First-principles data

compound; case; theory; remark; result
decomposition of surface-bound Mo(CH₂CHCHCH₂) to surface-bound Mo(CH₂CHCCH₂) and hydrogen adatom on Mo(110); -; harmonic transition-state theory on RPBE//rev-vdW-DF2; a bond is so stretched that an adsorbate may be little more than its pieces; log10(k_rev/s⁻¹) at 300 °C, per site at unit coverages 4.8
the reaction Al(CH3)2F* → Al(CH3)2* + F* on Ru(0001); -; harmonic transition-state theory on rev-vdW-DF2; "this method missed its lab check on barriers; only an estimate, as no saddle converged; a reactant or product has no intact minimum"; log10(k_rev/s⁻¹) at 300 °C, per site at unit coverages 11.9
reaction OH* → H* + O* on Si-terminated tetragonal MoSi2(112) precovered with 14.5 O per nm²; 1.24 nm² of surface per periodic cell; harmonic transition-state theory on r²SCAN+rVV10//rev-vdW-DF2; "the same calculation in rev-vdW-DF2 missed its lab check on clean surfaces' barriers; the surface itself rearranges; the layer has a lower arrangement that the search missed; counts from the reactant's rearranged layer; the top may be too high, as its layer is in a higher form than the reactant's; may include a further rebuilding of the surface"; log10(k_rev/s⁻¹) at 300 °C, per site at unit coverages 1.1
AlCl₃ + CuI → AlCl₃I + Cu reaction with all species adsorbed on Al-terminated θ-CuAl₂(001); -; harmonic transition-state theory on rev-vdW-DF2; "this method missed its lab check on barriers; the surface itself rearranges"; log10(k_rev/s⁻¹) at 300 °C, per site at unit coverages 9.1
decomposition of adsorbed Al(C₂H₅)₃F to adsorbed Al(C₂H₅)₂F and adsorbed C₂H₅ on Al/Rh-terminated RhAl(110); -; harmonic transition-state theory on r²SCAN+rVV10//rev-vdW-DF2; the same calculation in rev-vdW-DF2 missed its lab check on barriers; log10(k_rev/s⁻¹) at 300 °C, per site at unit coverages 8.1
the reaction AlH2I* → AlHI* + H* on Al-terminated γ-TiAl(110); -; harmonic transition-state theory on rev-vdW-DF2; this method missed its lab check on barriers; "log10(k_rev/s⁻¹) at 300 °C, per site at unit coverages 9.1; log10 of the fraction of gas-phase collisions with the surface that lead to reaction at 300 °C 0.0"
reaction TiCl4* + SiI3* → TiCl3* + SiClI3* on Si-terminated C49-TiSi2(021) (axes a < c < b); -; harmonic transition-state theory on r²SCAN+rVV10//rev-vdW-DF2; "the same calculation in rev-vdW-DF2 missed its lab check on barriers; the surface itself rearranges; close to its periodic image, so may depend on the cell's size; DFT didn't follow the whole path"; log10(k_rev/s⁻¹) at 300 °C, per site at unit coverages 11.9
MoO₂(NH₂)Br(ad) → MoO₂(NH)Br(ad) + H(ad) on β-Mo₂N(001) (Mo/N-terminated); -; harmonic transition-state theory on optB88-vdW//rev-vdW-DF2; "the same calculation in rev-vdW-DF2 missed its lab check on barriers; the program warned about an electronic state"; log10(k_rev/s⁻¹) at 300 °C, per site at unit coverages 3.2